Calculated properties

- TaRh₂ in Cmcm, no. 63, (0 0 1)-oriented surface, slab thickness = 9.7 Å: PBEsol+DMFT maximum long-time d-shell magnetic moment in the paramagnetic phase 0.067 μB, largest instantaneous d-electron local moment 1.259 μB, quasi-particle mass in units of the bare band mass 1.084